Computed values

the reaction N2O* → N2* + O* on Ir(111) precovered with 1.9 (Cp) per nm², 1.61 nm² cell
functional: RPBE//rev-vdW-DF2
remark: the layer has a lower arrangement that the search missed; counts from the reactant's rearranged layer; the top may be too high, as its layer is in a higher form than the reactant's
ETS − E(separately adsorbed products): 1.92 eV
transition-state energy referenced to the vapour-phase reactant: 0.12 eV

reaction cyclo[CH(O)CHCHCHCH]* → (Cp)* + O* on Rh(111) precovered with 9.9 O per nm², A = 1.01 nm²
functional: optB88-vdW//rev-vdW-DF2
remark: the same calculation in rev-vdW-DF2 missed its lab check on clean surfaces' barriers; the layer rearranges into a higher form than its reference, and a lower one may exist; the search may have missed a lower arrangement of the layer
ETS − E(separately adsorbed products): 1.57 eV

step Si2H6* → SiH3SiH2* + H* on Cl-precovered CsCl-type RuSi(110) (Ru/Si termination, 7.2 Cl nm⁻²), A = 0.97 nm²
functional: r2SCAN+rVV10//rev-vdW-DF2
remark: the same calculation in rev-vdW-DF2 missed its lab check on clean surfaces' barriers; the surface itself rearranges; an adsorbate has partly split; the layer rearranges into a higher form than its reference, and a lower one may exist
ETS − E(separately adsorbed products): 0.51 eV

the reaction H2O* + Cl* → HCl* + OH* on Mo(110) precovered with 5.3 Cl per nm², 1.12 nm² cell
functional: rev-vdW-DF2
remark: this method missed its lab check on clean surfaces' barriers; an adsorbed state may be short-lived; the saddle has no imaginary mode on a rigid slab; the layer rearranges into a higher form than its reference, and a lower one may exist
ETS − E(separately adsorbed products): 0.22 eV

reaction CO* → C* + O* on Si-terminated NbSi2(10-12) precovered with 11.7 O per nm², A = 1.53 nm²
functional: r2SCAN+rVV10//rev-vdW-DF2
remark: the same calculation in rev-vdW-DF2 missed its lab check on clean surfaces' barriers; the surface itself rearranges; the layer has a lower arrangement that the search missed; may include a further rebuilding of the surface
ETS − E(separately adsorbed products): 1.31 eV

reaction RuO(cymene)* → Ru(cymene)* + O* on Ru(10-15) precovered with 8.9 O per nm², 1.69 nm² cell, cymene: p-cymene
functional: r2SCAN+rVV10//rev-vdW-DF2
remark: the same calculation in rev-vdW-DF2 missed its lab check on clean surfaces' barriers; the layer rearranges into a lower form than its reference; the layer has a lower arrangement that the search missed; the search may have missed a lower arrangement of the layer
ETS − E(separately adsorbed products): 1.32 eV

the reaction SiH2Cl2* → SiHCl2* + H* on Si-terminated TaSi2(10-12) precovered with 3.9 N(CH3)2 per nm², 1.53 nm² cell
functional: rev-vdW-DF2
remark: this method missed its lab check on clean surfaces' barriers; the layer rearranges into a higher form than its reference, and a lower one may exist; the surface itself rearranges; getting through the layer probably has a higher barrier
ETS − E(separately adsorbed products): 0.38 eV

formation of Al(CH3)2* and Cl* from Al(CH3)2Cl* on the Al/Ni-terminated NiAl(110) slab at an initial coverage of 22.4 Ni* per nm², A = 0.94 nm²
functional: rev-vdW-DF2
remark: this method missed its lab check on clean surfaces' barriers; an adsorbed state may be short-lived; the surface itself rearranges; the layer rearranges into a lower form than its reference; the layer rearranges into a higher form than its reference, and a lower one may exist
ETS − E(separately adsorbed products): 0.28 eV

SiH3Cl* → SiH2Cl* + H* on O-precovered, Si-terminated tetragonal WSi2(112) (12.9 O/nm²), A = 1.24 nm²
functional: RPBE//rev-vdW-DF2
remark: the surface itself rearranges; may include a further rebuilding of the surface
ETS − E(separately adsorbed products): 1.47 eV
transition-state energy referenced to the vapour-phase reactant: 1.67 eV

dissociation of adsorbed SiH2I2 into SiHI2* and H* on Ni-terminated δ-Ni2Si(100) (lattice parameters b < a < c) bearing 5.7 Cl atoms per nm², A = 1.05 nm²
functional: optB88-vdW//rev-vdW-DF2
remark: the same calculation in rev-vdW-DF2 missed its lab check on clean surfaces' barriers
ETS − E(separately adsorbed products): 0.78 eV
transition-state energy referenced to the vapour-phase reactant: -1.18 eV
ΔEa,app (covered − clean), with gas-phase reference states: 1.10 eV

the reaction C2* → 2 C* on Al/Co-terminated CoAl(110) precovered with 14.3 Al per nm², 0.91 nm² cell
functional: optB88-vdW//rev-vdW-DF2
remark: the same calculation in rev-vdW-DF2 missed its lab check on clean surfaces' barriers; the surface itself rearranges; the barrier may be too high, as the path starts above the reactants' lowest state
ETS − E(separately adsorbed products): 1.90 eV

decomposition of SiH2Cl2* to SiHCl2* + H* over Co/Si-terminated CoSi(100) in the presence of coadsorbed CH2CHCH2 (3.4 nm⁻²), A = 1.17 nm²
functional: rev-vdW-DF2
remark: this method missed its lab check on clean surfaces' barriers; the layer rearranges into a higher form than its reference, and a lower one may exist
ETS − E(separately adsorbed products): 0.28 eV
transition-state energy referenced to the vapour-phase reactant: -0.86 eV
ΔEa,app (covered − clean), with gas-phase reference states: 0.51 eV

the reaction SiHCl3* → SiHCl2* + Cl* on Si-terminated tetragonal MoSi2(112) precovered with 14.5 F per nm², 1.24 nm² cell
functional: r2SCAN+rVV10//rev-vdW-DF2
remark: the same calculation in rev-vdW-DF2 missed its lab check on clean surfaces' barriers; the surface itself rearranges; the layer rearranges into a higher form than its reference, and a lower one may exist; an adsorbed state may be short-lived; the layer has a lower arrangement that the search missed; may include a further rebuilding of the surface
ETS − E(separately adsorbed products): 2.99 eV

elementary step Si3H8* → SiH3SiH2SiH2* + H* on the Si-precovered (15.8 per nm²) Si-terminated PtSi(011) surface, axes b < a < c, A = 1.58 nm²
functional: rev-vdW-DF2
remark: this method missed its lab check on clean surfaces' barriers; the surface itself rearranges; the layer rearranges into a lower form than its reference; an adsorbed state may be short-lived; the search may have missed a lower arrangement of the layer
ETS − E(separately adsorbed products): 2.07 eV